crystal  system  functional  remark  result
clean (001) surface of silicon with 2×1 periodicity  reaction Sn (adatom) + Si (top layer) → Sn (top layer) + Si (adatom) (an adatom's exchange into the top layer), 2.36 nm² surface cell  RPBE//r2SCAN+rVV10  not checked against measurements; a bare dimer is flat rather than buckled in some state  E_rxn 0.26 eV
the reaction Rh(CH2CHCHCH2)* → Rh(CH2CHCCH2)* + H* on Rh(211)  -  RPBE//rev-vdW-DF2  this method puts whole depositions too far uphill  reaction energy with each species adsorbed separately 0.25 eV
the reaction CCC* → C2* + C* on Mo(321)  -  r2SCAN+rVV10//rev-vdW-DF2  not checked against measurements  reaction energy with each species adsorbed separately -0.53 eV
the reaction CH2NH* → CHNH* + H* on Al/Sc-terminated Al3Sc(111)  -  RPBE//rev-vdW-DF2  not checked against measurements  reaction energy with each species adsorbed separately 0.20 eV
the reaction CH3CH2CH* → CH3CH2C* + H* on Si-terminated PtSi(011) (axes b < a < c)  -  rev-vdW-DF2  not checked against measurements; the surface itself rearranges  reaction energy with each species adsorbed separately 0.34 eV
surface reaction CCCCC_ads → CCC_ads + C2_ads on Al3Ti(110), Al termination  -  RPBE//rev-vdW-DF2  not checked against measurements  reaction energy with each species adsorbed separately -0.78 eV
Zr2Al2O7 with an amorphous structure  reaction Al-O + HF → Al-F + H-O of one molecule with one Al-O bond, typical-bond average, N = 3  r2SCAN on r2SCAN+rVV10 geometries  the same calculation in r2SCAN+rVV10 missed its lab check on reaction energies; a learned potential made the glass; the search is unsure in glasses with a metal; many such bonds gave no path; at some sites the attacked bond doesn't fully break; at some sites it includes a lasting rearrangement of the glass  reaction energy ΔE referenced to the isolated molecule and the bare glass, negative if favorable -0.31 eV
bond scission of adsorbed AlH2Cl that gives AlHCl* and H* on copper (111)  -  r2SCAN+rVV10//rev-vdW-DF2  this method puts whole depositions too far uphill  reaction energy with each species adsorbed separately -0.12 eV
hydrogenated amorphous SiCN with 39 atomic percent hydrogen (simulated as Si36N22C28H54)  reaction Si-C + HCl → Si-Cl + H-C of one molecule with one Si-C bond, one typical bond, r = 1.87 Å, θ(Si–C–X) = 105°/113°/117°, nearest neighbors of attacked Si: 1 N and 3 C, of leaving C: 2 H and 2 Si  rev-vdW-DF2 on r2SCAN+rVV10 geometries  the same calculation in r2SCAN+rVV10 missed its lab check on reaction energies; the glass is a bond-switching model  reaction energy ΔE referenced to the isolated molecule and the bare glass, negative if favorable -0.05 eV
bare Si(001)-(2×1) surface, biaxial strain +3.0%  reaction Te (adatom) + Si (top layer) → Te (top layer) + Si (adatom) (an adatom's exchange into the top layer), 2.51 nm² surface cell  RPBE//r2SCAN+rVV10  not checked against measurements; a bare dimer is flat rather than buckled in some state; on this stretched face a flat dimer may be lower  E_rxn 0.68 eV; ΔE_r (product at best site found) 0.62 eV
reaction AlH2(Cp)* → AlH(Cp)* + H* on Al-terminated θ-CuAl2(001)  -  rev-vdW-DF2  this method puts whole depositions too far uphill  reaction energy with each species adsorbed separately 0.18 eV
elementary step CH2C(C)CHC* + * → CH2CCHC* + C* on Ru(0001)  -  r2SCAN+rVV10//rev-vdW-DF2  not checked against measurements  reaction energy with each species adsorbed separately 0.06 eV
amorphous WO3 with 4.1 OH per nm² (a model of tungsten's native oxide), carrying the product of Mo(CO)6 → Mo(CO)5* + CO  reaction Mo(CO)5* + H2 → Mo(CO)4(H2)* + CO, 1.46 nm² cell  HSE06-D3(BJ)//r2SCAN+rVV10  not checked against measurements; one patch of a glass that a learned potential made; the precursor's own reaction is doubtful; the reference surface relaxed to a lower form  reaction energy from the separated reactants to the adsorbed products 0.66 eV; ΔE_rxn (separated reactants → separated products) 0.93 eV; E_des of the gaseous product 0.27 eV
amorphous SiO2 with 4.1 OH/nm²  reaction O-[C4H12NSi]* + Ti(NMe2)4 → O-Ti(NMe2)3* + [C4H12NSi]NMe2 (Ti(NMe2)4 = tetrakis(dimethylamido)titanium) at a full inhibitor layer of bis(dimethylamino)dimethylsilane (bound by SiMe2(NMe2)2 + H* → SiC4H12N* + C2H7N; 2.1 per nm²), less one molecule per cell,, 1.45 nm² supercell  r2SCAN+rVV10  not checked against measurements; one patch of a glass that a learned potential made; the reference layer relaxed to a lower form; the slab has a lower form  reaction energy from the separated reactants to the adsorbed products -0.06 eV; ΔE_rxn (separated reactants → separated products) -0.21 eV
AlH3(N(CH3)3)* → AlH3* + N(CH3)3* on the Al-terminated Al3Ta(110) surface  -  RPBE//rev-vdW-DF2  this method puts whole depositions too far uphill  reaction energy with each species adsorbed separately -0.22 eV
reaction CH3C(CH2)CH2* → tmm* + H* on Si-terminated tetragonal MoSi2(112)  tmm: trimethylenemethane  optB88-vdW//rev-vdW-DF2  not checked against measurements  reaction energy with each species adsorbed separately -0.25 eV